Calculated properties

formula; space group; system; functional; remark; result
Ru(C6H6)(chd)* dissociation to Ru(C6H6)* + chd* on the (10-15) surface of ruthenium; -; chd: 1,3-cyclohexadiene; harmonic transition-state theory on optB88-vdW//rev-vdW-DF2; "the same calculation in rev-vdW-DF2 missed its lab check on barriers; the barrier may be too low, as DFT didn't follow the whole path; DFT didn't follow the whole path"; "log10 of the forward rate constant in s⁻¹ (200 °C) 11.1; log10 of the forward rate constant in s⁻¹ (300 °C) 11.4; log10 of the forward rate constant in s⁻¹ (400 °C) 11.6; log10 of the backward rate constant in s⁻¹ (300 °C, per site at unit coverages) -8.8; log10 of the reaction probability per collision from the gas (300 °C) 0.0"
NH2 on rutile TiO2(110) with a chlorinated surface of 2.6 terminal and 2.6 bridging Cl per nm²; -; coverage 0.87 per nm², intact; r²SCAN+rVV10; -; "deformation energy of the surface 0.34 eV; deformation energy of the adsorbate 0.05 eV; interaction energy of the deformed adsorbate and surface -1.93 eV; nonlocal dispersion term of the adsorption energy -0.20 eV; zero-point energy change on adsorption 0.15 eV; highest harmonic wavenumber of the adsorbate 3553 cm-1"
MgAl2O4 spinel; No. 227; N dopant on an O site; HSE06; "the carriers may be the host's own; a charge may not be stable; not checked against measurements"; highest stable charge 4 e
polar orthorhombic (Pca21) ZrO2 with Y on 6.25% of the cation sites and compensating vacancies on 1.56% of the O sites; -; clamped to the polar phase's (111) plane at 0% biaxial strain, in its own lowest orientation, one quasi-random Zr30Y2O63 cell; r²SCAN+rVV10; not checked against measurements; energy relative to the polar Pca21 film 0.0 meV per formula unit
amorphous indium-zinc oxide (2:1 In:Zn); -; "O atom (bonded to 3 In and 1 Zn; 3.76 Å from the defect) at an O vacancy (charge +2; the missing O was bonded to 3 In and 1 Zn; nearest metals In at 2.1 Å, In at 2.2 Å, Zn at 2.3 Å, In at 2.7 Å and Zn at 3.2 Å)"; LAK on r²SCAN geometries; "such values missed their lab check; a learned potential made the glass; includes a lasting rearrangement of the glass; the sign means little, as η is near 1"; quadrupole coupling C_Q of ¹⁷O 2.02 MHz
alpha-Al2O3; R-3c; C on O's site, charge 0, spin 1, about C2 symmetry, nucleus: O with 4 Al at 1.85 to 2.06 Å, 2.6 Å from the atom with the most spin, mean of 2 alike; PBEsol on HSE06 geometries; -; "isotropic ¹⁷O hyperfine coupling a -13.2 MHz; axial ¹⁷O hyperfine coupling b (A∥ = a + 2b) -5.04 MHz; quadrupole coupling eQVzz/h of ¹⁷O 2.26 MHz; net spin on the atom (in its Voronoi cell) 0.062 electrons"
tBuOH adsorbed on Si0.5Ge0.5(100)-(2×1), with one H on each dimer atom; -; coverage 0.82 per nm², reacted: split into C4H9O (on Si) and H (on Ge), 1 O-H bond opened; rev-vdW-DF2//r²SCAN+rVV10; "not checked against measurements; one random arrangement of the alloy; other products may be lower"; reactive adsorption energy from the gas (negative if exothermic) -0.87 eV
organosilicate glass (SiCOH) with 25% of its bridges as Si-CH2-Si (Si32C16O48H32 model); -; reaction Si-C + NH3 → Si-NH2 + H-C of one molecule with one Si-C bond, mean over 3 typical bonds; r²SCAN on r²SCAN+rVV10 geometries; "barely checked against measurements; the glass is a bond-switching model; probably about 0.2 eV too low, to judge by coupled cluster on molecules"; "transition-state energy (relative to the free gas and the empty glass) 2.45 eV; activation barrier (from the molecule's lowest state beside the bond) 2.66 eV"
reduced-density amorphous InGaZnO4 (ρ = 5.24 g cm⁻³); -; "Zn atom (bonded to 3 O; to 4 O without the defect; 3.29 Å from the defect) at interstitial H (charge -1; as H on metal; nearest metals In at 1.9 Å, In at 2.1 Å, Ga at 3.1 Å, Zn at 3.3 Å and Zn at 3.5 Å)"; r2SCAN; "such values missed their lab check; a learned potential made the glass; usually not the lowest form at this charge"; "quadrupole coupling C_Q of ⁶⁷Zn 46.4 MHz; field-gradient asymmetry η 0.64"
a-SiO2 with a surface OH coverage of 4.1 per nm²; -; "reaction O-[C6H15Si]* + Ru(EtCp)2 → O-Ru(EtCp)* + [C6H15Si]EtCp (Ru(EtCp)2 = bis(ethylcyclopentadienyl)ruthenium) at a full inhibitor layer of butyl(dimethylamino)dimethylsilane (bound by SiMe2(nBu)(NMe2) + H* → SiC6H15* + C2H7N; 2.1 per nm²), less one molecule per cell,, 1.45 nm² cell, gas at 10 Pa"; transition-state theory on rev-vdW-DF2//r²SCAN+rVV10; "not checked against measurements; a higher saddle may lie on the way; from a constrained structure, not a true saddle; one patch of a glass that a learned potential made; the slab has a lower form; with estimated vibrations"; "log10 of the net rate per site in s⁻¹, ignoring competing reactions (150 °C) -39.3; log10 of the net rate per site in s⁻¹, ignoring competing reactions (250 °C) -32.2; log10 of the net rate per site in s⁻¹, ignoring competing reactions (350 °C) -27.4"
polar orthorhombic (Pca21) HfO2 with La on 6.25% of the cation sites and compensating vacancies on 1.56% of the O sites; -; (111) film at 0% biaxial strain, one quasi-random Hf30La2O63 cell, single domain, axis 1 the long one and 3 along the polarization as counted from fluorite; r²SCAN+rVV10; not checked against measurements; piezoelectric constant d33,f of a clamped film (along its normal) -3.09 pm/V
amorphous In-Ga oxide (In:Ga = 3:1); -; "O atom (bonded to 3 In and 1 Ga; 2.74 Å from the defect) at an O vacancy holding one H (charge -1; as H on metal; the missing O was bonded to 3 In and 1 Ga; nearest metals In at 2.0 Å, Ga at 2.1 Å, In at 2.5 Å, In at 3.3 Å and In at 3.6 Å)"; r2SCAN; "such values missed their lab check; a learned potential made the glass; it may ionize in a larger cell; metals trap two of the electrons, and in HSE06 such forms are almost never as stable as charge +1; includes a lasting rearrangement of the glass"; "quadrupole coupling C_Q of ¹⁷O 1.97 MHz; field-gradient asymmetry η 0.66"
hydroxylated monoclinic ZrO2(-111), with 4.5 bridging OH per nm²; -; recoil ejection of OH from the surface, kick along the outward normal to the group OH as a whole, which has 2 O-Zr bonds to the surface and whose O lies 0.39 Å below the highest atom, 1.33 nm² cell at 0 K; r²SCAN+rVV10 on r²SCAN geometries; not checked against measurements; frozen-atom removal energy (to take neutral OH far away with every atom frozen) 5.74 eV
gas-phase dissociation Te(NMe2)(OH)⁺ → Te(OH) + NMe2⁺; -; -; ωB97M-V//ωB97X-D3(BJ); "not checked against measurements; a ground state's spin is unsure; the ion is taken intact, though it has a lower isomer"; dissociation energy at 0 K 3.21 eV
amorphous indium-gallium oxide (1:2 In:Ga); -; O atom (bonded to 3 Ga at 1.82 to 1.91 Å), defect-free, quenched sample 1; HSE06 on r²SCAN geometries; "such values missed their lab check; a learned potential made the glass"; quadrupole coupling C_Q of ¹⁷O 5.86 MHz
β-Si3N4(0001) with 6.0 NH2 and 6.0 NH per nm²; -; band of the scissor of NH2 bonded to Si (2 modes per cell) at the reacting site before the step N-H* + SiH3(NiPr2) → N-SiH3* + HNiPr2, 1.5 nm² cell; PBEsol; "not checked against measurements; rough, from few k-points"; infrared intensity (per cell, summed over both in-plane directions) 25 km/mol
dissociative electron ionisation of an isolated ReCl molecule (products: Re, Cl⁺, 2 e⁻); -; -; PBE0-D3(BJ)//ωB97X-D3(BJ); "not checked against measurements; includes a large, rough spin-orbit shift; a ground state's spin is unsure"; thermochemical threshold energy at 0 K 16.47 eV
amorphous In-Ga-Zn-O (In:Ga:Zn = 5:1:6); -; O atom (bonded to 2 In, 1 Ga and 1 Zn at 1.86 to 2.34 Å), defect-free, quenched sample 4; r2SCAN; "such values missed their lab check; a learned potential made the glass"; "quadrupole coupling C_Q of ¹⁷O -3.07 MHz; field-gradient asymmetry η 0.83"
RuH2(PF3)3(a) → RuH2(PF3)2(a) + PF3(a) at the Al-terminated RuAl(100) surface; -; -; harmonic transition-state theory on rev-vdW-DF2; "this method missed its lab check on barriers; an adsorbate has partly split"; log10 of the backward rate constant in s⁻¹ (300 °C, per site at unit coverages) -12.8
the gas-phase dissociative electron attachment e⁻ + BMe2(OiPr) → BMe2 + OiPr⁻; -; -; B2GP-PLYP-D3(BJ)//ωB97X-D3(BJ); not checked against measurements; thermochemical threshold energy at 0 K 4.11 eV
a single Rh adatom at a B step (with a triangular microfacet), with Ge in every second site of its edge, of Rh(111); -; -; transition-state theory on PBEsol; "the same calculation in r2SCAN+rVV10 missed its lab check on barriers; the adatom is metastable, as it's lower once it enters or rearranges the surface; the added element's arrangement is assumed"; "rate per path of descending the step by a hop (25 °C) 100 s⁻¹; rate per path of descending the step by a hop (100 °C) 12000 s⁻¹; rate per path of descending the step by a hop (250 °C) 2.8e+06 s⁻¹; rate per path of descending the step by a hop (400 °C) 5.7e+07 s⁻¹"
amorphous In-Ga-Zn-O (In:Ga:Zn = 1:3:2); -; "Ga atom (bonded to 4 O; 3.65 Å from the defect) at interstitial H (charge -1; as a hydroxyl; nearest metals Zn at 2.4 Å, Zn at 2.5 Å, Ga at 2.5 Å, Zn at 2.8 Å and In at 3.1 Å)"; r2SCAN; "not checked against measurements; a learned potential made the glass; metals trap two of the electrons, and in HSE06 such forms are almost never as stable as charge +1; includes a lasting rearrangement of the glass; without the cell's charged background, about 0.2 eV higher per unit of positive charge; with the core hole its sign may differ"; "initial-state Ga 1s binding-energy shift (relative to its element's mean in the defect-free film) -0.11 eV; initial-state Ga 1s binding-energy shift (relative to the same atom without the defect) -0.06 eV"
gas-phase reaction TaCl5 + HF → TaFCl4 + HCl; -; -; ωB97M(2)//PBE0-D3(BJ); -; reaction enthalpy at 298 K -32.0 kJ/mol
pristine Mo(110); -; "C atom (in CH3Al; bonded to 3 H and Al) of the adsorbed product of the step AlMe2* → AlMe* + Me* (earlier: AlMe3 monomer dissociates at its bond to Me), coverage 0.89 per nm²"; r²SCAN ΔSCF on r²SCAN+rVV10 geometries; "not checked against measurements; the product may have lower forms"; initial-state part of the C 1s shift (relative to C bonded to 3 H and Al in gaseous AlMe3, after adding the adsorbate-free surface's work function) 0.83 eV